First-principles data

Task: estimate the r2SCAN+U result for CoMn2Ti3(PO4)6 in P1.
Answer: local magnetic moment on Co 2.61 μB